{"formula": "fcc Cu(100) with a hexagonal AlN(10-10) overlayer", "xc": "r2SCAN+rVV10", "remark": "this method missed its lab check", "electronic permittivity of the film along the normal": 4.20}
{"formula": "a-SiO₂/largely crystalline HfO₂ with a mixed GaO_x–ScO_x layer (75% Ga, 25% Sc)", "xc": "r2SCAN with HSE06's opening", "remark": "a learned potential made the glass", "theoretical slab gap [eV]": 4.977}